The reaction Zr-O + NH3 → Zr-NH2 + H-O of one molecule with one Zr-O bond in amorphous ZrSiO4 (at one 1.98 Å bond picked for a low transition state, with the attacked Zr bonded to 6 O, and the leaving O to 2 Zr at an angle of 103° to the bond, at the transition state) was studied in r2SCAN+rVV10 (remark: a learned potential made the glass; other bonds change too; the attacked bond doesn't fully break), where its net charge on the attacked Zr by Bader partitioning equals 2.69 e, its atoms-in-molecules (AIM) net charge of the leaving oxygen equals -1.29 e, its net Bader charge on the reacting molecule's N equals -1.36 e and its Bader charge q(H) of the transferred atom equals 0.61 e.
The reaction Zr-O + NH3 → Zr-NH2 + H-O of one molecule with one Zr-O bond in Zr2Al2O7 in non-crystalline form (after reaction at a representative 2.17 Å Zr–O bond, attacked Zr with 7 O neighbours, leaving O with 1 Al and 2 Zr at 97°, 107° to the bond) was studied in r2SCAN+rVV10 (remark: a learned potential made the glass; other bonds change too; the attacked bond doesn't fully break), where its net charge on the attacked Zr by Bader partitioning equals 2.66 e, its atoms-in-molecules (AIM) net charge of the leaving oxygen equals -1.40 e, its net Bader charge on the reacting molecule's N equals -1.43 e and its Bader charge q(H) of the transferred atom equals 0.64 e.